r2SCAN with HSE06's shift gives a-Zr₀.₆₅Ta₀.₃₅O₂.₁₇ (remark: a learned potential made the glass) a calculated Tauc gap of 4.830 eV and a refractive index at 633 nm of 2.184.
r2SCAN+rVV10 gives a-B₀.₄₄Ge₀.₃₆Si₀.₂O₁.₇₈ (remark: a learned potential made the glass; this method failed its lab check; its conductivities tend to be low) a Allen-Feldman thermal conductivity (100 K) of 0.306 W/(m K), a Allen-Feldman thermal conductivity (150 K) of 0.385 W/(m K), a Allen-Feldman thermal conductivity (200 K) of 0.435 W/(m K), a Allen-Feldman thermal conductivity (250 K) of 0.471 W/(m K), a Allen-Feldman thermal conductivity (400 K) of 0.540 W/(m K) and a Allen-Feldman thermal conductivity (500 K) of 0.569 W/(m K).